Simulation summary

crystal	system	method	remark	mean C–host bond distance with C in the 2nd atomic layer [Å]	mean length of the C atom's bonds to the host (in the fourth atomic layer) [Å]	mean bond length ⟨d(C–host)⟩ for C at a site in the 6th atomic layer [Å]
clean GaN(0001) with a 2×2 Ga-adatom reconstruction	neutral C atom on N's site, 1.05 nm² cell	r²SCAN+rVV10	the polar slab has an unscreened field	1.95	1.96	1.92